Computed values

PET-MAD-S 1.6 (machine-learned potential) gives V2Pd3 (space group I4/mmm) (uniaxial [110] strain of -3%) an elastic strain energy of 5.750 meV atom⁻¹ and a uniaxial normal stress (compression negative) of -4.149 GPa.

PBEsol predicts that Cd5Hg3Se6Te2 (space group R3m) (uniaxial [1-100] strain of -0.75%) has an elastic strain energy of 0.157 meV atom⁻¹ and a uniaxial normal stress (compression negative) of -0.256 GPa.

PBEsol predicts that Zn3Sb2 (space group C2/m) (+1.2% biaxial strain in the (010) plane) has an elastic strain energy of 1.803 meV atom⁻¹ and an avg. in-plane stress (+ = tension) of 1.091 GPa.

SOGGA predicts that Sr2SiGeH12 (space group R-3m) (+2.4% biaxial strain parallel to (0001)) has an elastic strain energy of 2.926 meV atom⁻¹ and an avg. in-plane stress (+ = tension) of 2.145 GPa.

HSE06 predicts that Y4Hf3 (space group I4/mmm) (+2% biaxial strain parallel to (001)) has an elastic strain energy of 6.077 meV atom⁻¹ and an avg. in-plane stress (+ = tension) of 1.386 GPa.

PET-OMat-S+D3(BJ) (machine-learned potential) predicts that Cd3Hg2ZnTe6 (space group P3m1) (+1.6% biaxial strain parallel to (0001)) has an elastic strain energy of 3.596 meV atom⁻¹ and an avg. in-plane stress (+ = tension) of 1.075 GPa.

PET-OMat-S+D3(BJ) (machine-learned potential) gives In2Ga3As3Sb2 (space group R3m) (+1.5% uniaxial strain along [0001], other dimensions held) an elastic strain energy of 2.013 meV atom⁻¹ and a uniaxial normal stress (compression negative) of 1.527 GPa.

MACE-MPA-0 (machine-learned potential) gives Pt5Zn3 (space group Cmmm) (-1% uniaxial strain along [001]) an elastic strain energy of 0.597 meV atom⁻¹ and a uniaxial normal stress (compression negative) of -1.269 GPa.

MACE-MPA-0 (machine-learned potential) gives 4H-GeC (uniaxial [0001] strain of -1.5%) an elastic strain energy of 3.050 meV atom⁻¹ and a uniaxial normal stress (compression negative) of -5.331 GPa.

CHGNet 0.3.0 (machine-learned potential) predicts that WC-type NbN (strained +2.25% in shear between [1-100] and [0001]) has an elastic strain energy of 1.124 meV atom⁻¹ and a shear component of the stress tensor of 1.517 GPa.

MACE-MPA-0 (machine-learned potential) predicts that GeSiC (space group I-4m2) (-1.5% biaxial strain parallel to (001)) (remark: doubtful: it relaxed to a cell whose proportions differ from the given one's by over 8%) has an elastic strain energy of 3.335 meV atom⁻¹ and an avg. in-plane stress (+ = tension) of -2.599 GPa.

MACE-MPA-0 (machine-learned potential) predicts that GeSi5 (space group C222) ((001) plane strained biaxially by +3%, remaining dimensions unchanged) has an elastic strain energy of 20.45 meV atom⁻¹ and an avg. in-plane stress (+ = tension) of 4.968 GPa.

MACE-MPA-0 (machine-learned potential) predicts that Sc2Ti3N4 (space group P-3m1) (-1% biaxial strain parallel to (0001)) has an elastic strain energy of 3.400 meV atom⁻¹ and an avg. in-plane stress (+ = tension) of -4.892 GPa.

r²SCAN predicts that In5GaAlN7 (space group R3m) (uniaxial [0001] strain of -1%) has an elastic strain energy of 1.485 meV atom⁻¹ and a uniaxial normal stress (compression negative) of -3.843 GPa.

PBEsol gives Ga6Al2P5Sb3 (space group R3m) (+1.6% biaxial strain parallel to (11-20)) an elastic strain energy of 4.771 meV atom⁻¹ and an avg. in-plane stress (+ = tension) of 2.123 GPa.

r2SCAN+D3(BJ) predicts that SnS2 (space group P2_1/c) (-3% biaxial strain parallel to (100)) has an elastic strain energy of 7.398 meV atom⁻¹ and an avg. in-plane stress (+ = tension) of -1.468 GPa.